Calculated properties

[harmonic transition-state theory on optB88-vdW//rev-vdW-DF2] AlH₂(acac)* → AlH(acac)* + H* step on the (111) facet of Pt, acac: acetylacetonate (remark: the same calculation in rev-vdW-DF2 missed its lab check on barriers; a pose with a barely broken bond is lower; the saddle is mainly another motion than the bond's breaking): log10(k_rev/s⁻¹) at 300 °C, per site at unit coverages = -11.3
[harmonic transition-state theory on r²SCAN+rVV10//rev-vdW-DF2] reaction Ir(C2H4)(Cp)* → Ir(C2H4)* + (Cp)* on Ir(100) (remark: the same calculation in rev-vdW-DF2 missed its lab check on barriers): log10(k_rev/s⁻¹) at 300 °C, per site at unit coverages = -0.5
[harmonic transition-state theory on optB88-vdW//rev-vdW-DF2] the reaction SiH3N(CH3)2* → N(CH3)2* + SiH3* on Ru/Si-terminated CsCl-type RuSi(110) precovered with 14.4 Si per nm², 0.97 nm² cell (remark: the same calculation in rev-vdW-DF2 missed its lab check on clean surfaces' barriers; the surface itself rearranges): log10(k_rev/s⁻¹) at 300 °C, per site at unit coverages = 2.0
[harmonic transition-state theory on r²SCAN+rVV10//rev-vdW-DF2] NiCl₂* dissociation to NiCl* and Cl* on the Al/Ni-terminated NiAl(110) surface at a preadsorbed Al coverage of 12.8 nm⁻², 0.94 nm² of surface per periodic cell (remark: the same calculation in rev-vdW-DF2 missed its lab check on clean surfaces' barriers; the surface itself rearranges): log10(k_rev/s⁻¹) at 300 °C, per site at unit coverages = 8.4
[harmonic transition-state theory on RPBE//rev-vdW-DF2] reaction Rh(MeCp)(chd)* + O* → Rh(cyclo[C(CH2)CHCHCHCH])(chd)* + OH* on Rh(100), chd: 1,3-cyclohexadiene (remark: an adsorbate's ring lies on the surface, and has nearly left its metal): log10(k_rev/s⁻¹) at 300 °C, per site at unit coverages = -10.3
[harmonic transition-state theory on r²SCAN+rVV10//rev-vdW-DF2] AlI₄(a) → AlI₃(a) + I(a) on the Al-terminated (110) face of Al₃Ti (remark: the same calculation in rev-vdW-DF2 missed its lab check on barriers): log10(k_rev/s⁻¹) at 300 °C, per site at unit coverages = -2.6
[harmonic transition-state theory on optB88-vdW//rev-vdW-DF2] the reaction Si3H8* → SiH3SiH2* + SiH3* on Si-terminated C54-TiSi2(111) precovered with 4.4 CH3CH(CH3)O per nm², 1.36 nm² cell (remark: the same calculation in rev-vdW-DF2 missed its lab check on clean surfaces' barriers; the surface itself rearranges; the layer rearranges into a higher form than its reference, and a lower one may exist; an adsorbed state may be short-lived; the layer has a lower arrangement that the search missed; the saddle has no imaginary mode on a rigid slab; counts from the reactant's rearranged layer; the top may be too high, as its layer is in a higher form than the reactant's; the search may have missed a lower arrangement of the layer): log10(k_rev/s⁻¹) at 300 °C, per site at unit coverages = 0.5
[harmonic transition-state theory on RPBE//rev-vdW-DF2] surface step Si₃H₈* → SiH₃SiH₂SiH₂* + H* on the Ni termination of δ-Ni₂Si(100) (cell axes b < a < c) covered beforehand with 2.9 CH₂CHCH₂ per nm², 1.05 nm² of surface per periodic cell (remark: the layer rearranges into a higher form than its reference, and a lower one may exist; an adsorbate has partly split): log10(k_rev/s⁻¹) at 300 °C, per site at unit coverages = 9.4